optB88-vdW//rev-vdW-DF2 predicts that IrO2 adsorbed on Ir(100) (remark: the same calculation in rev-vdW-DF2 missed its lab check on binding energies) has a G_ads (harmonic), 10 Pa, 200 °C of -3.48 eV, a G_ads (harmonic), 10 Pa, 300 °C of -3.20 eV and a G_ads (harmonic), 10 Pa, 400 °C of -2.92 eV.

rev-vdW-DF2 predicts that Zn(C2H5)(acac) adsorbed on Pt(111) (acac: acetylacetonate) (remark: this method missed its lab check on binding energies; a bond is so stretched that an adsorbate may be little more than its pieces; a pose with a barely broken bond is lower; some starts fell apart, so it may be short-lived) has a G_ads (harmonic), 10 Pa, 200 °C of -0.90 eV, a G_ads (harmonic), 10 Pa, 300 °C of -0.57 eV and a G_ads (harmonic), 10 Pa, 400 °C of -0.25 eV.

optB88-vdW//rev-vdW-DF2 gives CH3CH(CH3)NCHCHNC(CH2)CH3 adsorbed on Ni/Si-terminated NiSi(010) (axes b < a < c) (remark: the same calculation in rev-vdW-DF2 missed its lab check on binding energies) a G_ads (harmonic), 10 Pa, 200 °C of -2.44 eV, a G_ads (harmonic), 10 Pa, 300 °C of -2.09 eV and a G_ads (harmonic), 10 Pa, 400 °C of -1.75 eV.

RPBE//rev-vdW-DF2 gives CH3N(CH3)CHCH2* on Al-terminated NiAl(100) (remark: the same calculation in rev-vdW-DF2 missed its lab check on binding energies) a G_ads (harmonic), 10 Pa, 200 °C of 0.25 eV, a G_ads (harmonic), 10 Pa, 300 °C of 0.56 eV and a G_ads (harmonic), 10 Pa, 400 °C of 0.86 eV.

optB88-vdW//rev-vdW-DF2 predicts that Al(N(CH3)2)I2 adsorbed on the Al-terminated (110) surface of D0₂₃ ZrAl3 (remark: the same calculation in rev-vdW-DF2 missed its lab check on binding energies; some starts fell apart, so it may be short-lived) has a G_ads (harmonic), 10 Pa, 200 °C of -1.32 eV, a G_ads (harmonic), 10 Pa, 300 °C of -1.02 eV and a G_ads (harmonic), 10 Pa, 400 °C of -0.73 eV.

r²SCAN+rVV10//rev-vdW-DF2 predicts that SiF4 on a C54 TiSi2(131) surface terminated by both Si and Ti atoms (indexed with a < b < c) (remark: the same calculation in rev-vdW-DF2 missed its lab check on binding energies) has a G_ads (harmonic), 10 Pa, 200 °C of 0.48 eV, a G_ads (harmonic), 10 Pa, 300 °C of 0.70 eV and a G_ads (harmonic), 10 Pa, 400 °C of 0.91 eV.

optB88-vdW//rev-vdW-DF2 predicts that SiHI3 adsorbed on Si-terminated HfSi(210) (axes b < c < a) (remark: the same calculation in rev-vdW-DF2 missed its lab check on binding energies; an adsorbate has partly split; some starts fell apart, so it may be short-lived) has a G_ads (harmonic), 10 Pa, 200 °C of -1.22 eV, a G_ads (harmonic), 10 Pa, 300 °C of -0.96 eV and a G_ads (harmonic), 10 Pa, 400 °C of -0.70 eV.

rev-vdW-DF2 gives adsorbed I atom on CoSi2(110) with mixed Co–Si termination (remark: this method missed its lab check on binding energies) a G_ads (harmonic), 10 Pa, 200 °C of -1.65 eV, a G_ads (harmonic), 10 Pa, 300 °C of -1.45 eV and a G_ads (harmonic), 10 Pa, 400 °C of -1.24 eV.

r²SCAN+rVV10//rev-vdW-DF2 predicts that AlCl adsorbed on Al-terminated Ni2Al3(10-11) (remark: the same calculation in rev-vdW-DF2 missed its lab check on binding energies) has a G_ads (harmonic), 10 Pa, 200 °C of -1.43 eV, a G_ads (harmonic), 10 Pa, 300 °C of -1.20 eV and a G_ads (harmonic), 10 Pa, 400 °C of -0.96 eV.

RPBE//rev-vdW-DF2 predicts that Mo(CH2CHCH2)Cp(CO)2 adsorbed on Mo(111) (remark: the same calculation in rev-vdW-DF2 missed its lab check on binding energies; some starts fell apart, so it may be short-lived) has a G_ads (harmonic), 10 Pa, 200 °C of -0.57 eV, a G_ads (harmonic), 10 Pa, 300 °C of -0.22 eV and a G_ads (harmonic), 10 Pa, 400 °C of 0.11 eV.

RPBE//rev-vdW-DF2 predicts that the AlCl3 adsorbate on Rh(100) (remark: the same calculation in rev-vdW-DF2 missed its lab check on binding energies) has a G_ads (harmonic), 10 Pa, 200 °C of 0.05 eV, a G_ads (harmonic), 10 Pa, 300 °C of 0.30 eV and a G_ads (harmonic), 10 Pa, 400 °C of 0.55 eV.

rev-vdW-DF2 gives the NO adsorbate on the Al/Ru-terminated RuAl(110) facet (remark: this method missed its lab check on binding energies) a G_ads (harmonic), 10 Pa, 200 °C of -1.66 eV, a G_ads (harmonic), 10 Pa, 300 °C of -1.42 eV and a G_ads (harmonic), 10 Pa, 400 °C of -1.19 eV.